compound; space group; case; theory; remark; result
one K atom on a freestanding ML h-BN membrane with a double-vacancy (DV) defect; -; at the transition state for crossing the sheet; r2SCAN+rVV10; -; deformation energy of the sheet 2.07 eV
amorphous Si₄₀O₄₀N₁₈C₁₀H₁₄ cell representing SiOCN with 11 at.% H; -; reaction Si-O + H2 → Si-H + H-O of one molecule with one Si-O bond, at one 1.66 Å bond picked for a low product, with the attacked Si bonded to 2 O, 1 N and 1 C, and the leaving O to 2 Si at an angle of 172° to the bond; PBE0-D3(BJ) on r2SCAN+rVV10 geometries; "not checked against measurements; the glass is a bond-switching model"; pre-reaction complex (PRC) formation energy from the free gas molecule and the empty glass host 0.01 eV
OH-covered a-InGaZnO₄ with 6.9 OH nm⁻²; -; "reaction O-H* + O-Mg(C5H5)* → (O)2Mg* + CpH (later ligand exchange; following O-H* + MgCp2 → O-Mg(C5H5)* + CpH; the grafted Mg is bonded to one O and one OH of the surface), lateral cell area of 1.16 nm²"; rev-vdW-DF2//r2SCAN+rVV10; "not checked against measurements; may be largely strain; one patch of a glass that a learned potential made"; "reaction energy ΔEr to the isolated products 0.87 eV; reaction energy with products still adsorbed 0.13 eV; ΔE_des of the gaseous product 0.74 eV"
sapphire (aluminum oxide); -; Mg_Al, q = -1, without phonon-carrier scattering, orientational average; r2SCAN + T-matrix and Boltzmann transport; "this method missed its lab check on dopants that give free carriers; the defect's scattering is probably a little low"; defect concentration nd that lowers κL by 10% at 300 K 3.3e+20 cm⁻³
gadolinium-doped wurtzite Ga₀.₇₅Sc₀.₂₅N (4.17% of cation sites); -; 0 GPa, Ga₃₄Sc₁₂Gd₂N₄₈ quasirandom supercell, single configuration; LDA; not checked against measurements; c-axis longitudinal acoustic velocity with piezoelectric stiffening 6.93 km s⁻¹
Hf₂Ni₃Si₄; No. 64; after r2SCAN structural relaxation, unit cell with a < c < b; LAK; -; "ρ₀λ product along a (constant mean free path approximation) 14.4 ×10⁻¹⁶ Ω m²; ρ₀λ product along b (constant mean free path approximation) 39.8 ×10⁻¹⁶ Ω m²; ρλ along the c axis at constant λ 19.6 ×10⁻¹⁶ Ω m²; ρλ product (constant mean free path, from the direction-averaged conductivity) 20.6 ×10⁻¹⁶ Ω m²"
Ti(HF)(NH)F₂* → Ti(NH)F₂* + HF* on N/Ti-terminated TiN(100); -; -; harmonic transition-state theory on rev-vdW-DF2; "this method missed its lab check on barriers; freeing the products takes more than this barrier; no saddle, as the path falls straight to the products; a reactant or product has no intact minimum"; "log10 of the rate constant of the forward reaction in s⁻¹ at 200 °C 11.7; log10 of the rate constant of the forward reaction in s⁻¹ at 300 °C 12.0; log10 of the rate constant of the forward reaction in s⁻¹ at 400 °C 12.1"
O_i in a-In-Ga-O (In:Ga = 3:1); -; at a site where it rests at charge 0 as a peroxide ion, with O bonded to In at 2.18 Å, In at 2.20 Å, In at 2.37 Å, and O bonded to Ga at 2.14 Å, In at 2.19 Å; HSE06; "a learned potential made the glass; not checked against measurements, and a related check on crystals missed; a single hole may be bound too weakly; one site in one model"; "(0/-1) acceptor level below the conduction band -0.29 eV; (-1/-2) double acceptor level below the conduction band 1.27 eV; (0/-1) acceptor level above the valence band 2.59 eV; (-1/-2) double acceptor level above the valence band 1.02 eV"